First-principles data

| compound | case | method | remark | result |
|---|---|---|---|---|
| clean nickel (111) surface | ordered monolayer of the alkyne C20H38 (R-C≡CH → RCC* + ½ H2, R = octadecyl), areal density 3.85 nm⁻², 1-molecule supercell | rev-vdW-DF2 | this kind of calculation missed its lab check; such tilts were far too large | θ_tilt of the chains (vs surface normal) 46 ° |
| Ru(CH2CHCH2)2(cod) adsorbed on Ru(0001) precovered with 10.1 H per nm² | 1.59 nm² cell, cod: 1,5-cyclooctadiene | optB88-vdW//rev-vdW-DF2 | the same calculation in rev-vdW-DF2 missed its lab check on clean surfaces; it may split as it lands; the search may have missed a lower arrangement of the layer | ΔE_ads relative to the clean surface (positive = weaker adsorption) 0.13 eV |